First-principles data

When a Ti atom occupying a Zr lattice site in Mg1 Sc2 Zr1 [P4/mmm] (1 out of 8) is calculated with r2SCAN meta-GGA, the unit-cell edge length a is 3.269 angstrom, the lattice parameter c is 8.833 angstrom, the ⟨d_NN⟩ (dopant site, 12-fold coordination) is 3.169 angstrom and the relative change in volume per atom is -0.909 %.